- Sr2AlVO6 (Fm-3m): N12 calculated lowest direct band-gap energy E_dir 1.259 eV
- FrFeF6 (R-3m): r2SCAN+SOC magnetic moment per atom 0.4 μ_B/atom
- La6As2Se3S (C2): BLYP calculated band gap 0.0 eV
- Zr2GaSb3 (P-4m2): HISS calculated band gap 0.0 eV